DFT results

Crystal; Space group; System; Method; Remark; Result; observed
Al2Ni; P-3m1; -1.6% uniaxial strain along [0001]; EAM (force field); -; "E_strained − E_unstrained 2.315 meV/atom; axial stress under uniaxial loading (tensile positive) -3.495 GPa"; -
Ge2N2O; Cmc21; -3% biaxial strain in the (010) plane; AM05; -; electron effective mass 0.33 m0; -
GaP; R-3m; +2% biaxial strain in the (11-20) plane; DFT (PBEsol); doubtful; ε(0) 14.4; unstrained GaP (cubic, F-43m): static permittivity 11.1
CoCu; P3m1; +1% biaxial strain in the (0001) plane, other dimensions held; DFT (PBE); -; "avg. NN distance rNN 2.510 Å; shortest Cu nearest-neighbour distance 2.535 Å; maximum first-shell Cu–neighbour separation r_max 2.601 Å"; -